Calculated properties

1. theta-Al₂O₃ (-201) slab model (space group C2/m, 6 cation layers, no substrate), 2×1 slab with H₂O adsorbed on both sides, 2 per 41 Å² on each, indexed to a 11.8 × 2.9 × 5.6 Å cell: r2SCAN+rVV10 (remark: not checked against measurements) longitudinal surface stress along the 5.81 Å edge of the surface cell (negative if compressive) 0.10 N/m, surface stress σs perpendicular to the 5.81 Å cell vector (negative if compressive) 0.77 N/m, shear surface stress along the 5.81 Å cell edge (absolute value) 0.02 N/m